Crystal & Space group & Case & Method & Remark & Result \\
\hline
Mn$_5$Ga$_3$Ge$_2$ & Cmcm & - & DFT-r2SCAN & - & shear elastic modulus 50 GPa; elastic modulus 119 GPa \\
Al2IrO6 & P-31c & - & DFT-r2SCAN & the magnetic order is undecided & total magnetic moment per atom 0.00 Bohr magnetons per atom \\
SrCaSi2F12 & R-3m & - & DFT-r2SCAN & - & total magnetic moment per atom 0.00 Bohr magnetons per atom \\
YSc$_4$N$_5$ & C2/m & - & DFT-r2SCAN & - & mean atomic volume 12.0 Å³ per atom \\
Fe$_3$ScO$_6$ & R-3 & - & DFT-HSE06 & - & total magnetic moment per atom 0.00 Bohr magnetons per atom \\
rock-salt RaO & - & - & DFT-r2SCAN & - & density 8.54 g/cc; cohesive energy 4.68 eV per atom \\
ZnIn$_2$As$_2$Te & Imm2 & (132) slab & DFT-r2SCAN & - & surface energy per unit area 0.50 J m-2 \\
NaCrTe$_2$ & P-3m1 & (10-10) slab & DFT-r2SCAN & - & surface energy per unit area 0.48 J m-2 \\
Li$_2$CaCrC$_2$H$_2$ & Cmcm & - & DFT-r2SCAN & - & ΔH$_f$ -0.09 eV per atom \\
SrCoSb$_2$S$_5$ & P2$_1$/c & - & DFT-r2SCAN & - & mean atomic volume 24.4 Å³ per atom \\
Al$_2$Hf$_3$N$_5$ & R3m & - & DFT-r2SCAN & - & total magnetic moment per atom 0.00 Bohr magnetons per atom \\
Hf$_2$SnO$_5$ & P-1 & - & r2SCAN+rVV10 & - & ΔH$_f$ -3.20 eV per atom \\
CaMgO2 & Pmn21 & - & DFT-r2SCAN & - & ΔH$_f$ -3.02 eV per atom \\
PBr$_5$ & P4/nmm & (301) slab & r2SCAN+rVV10 & perhaps lowered by a distortion & surface energy per unit area 0.16 J m-2 \\
Ba2CoN & I4/mcm & double counting: fixed, bands: r2scan, kelvin: 600 & r2SCAN+DMFT at 600 K with a fixed double counting, paramagnetic & - & E$_g$ (DMFT, paramagnetic) 0.0 eV; DMFT quasiparticle mass enhancement m*/m$_b$ 1.24; linear specific-heat coefficient γ (DMFT, per f.u.) 10.1 mJ/(mol K²); largest long-time local moment (z component, paramagnetic DMFT) 0.28 μ_B; highest DMFT-calculated instantaneous local moment along the quantization axis 1.47 μ_B \\
Ir$_2$O$_3$F & Amm2 & - & DFT-r2SCAN & - & density 11.19 g/cc; formation energy with respect to competing phases 133 meV/atom; cohesive energy 4.87 eV per atom; electronic density of states at the Fermi level N(E$_F$) 0.43 per eV per atom \\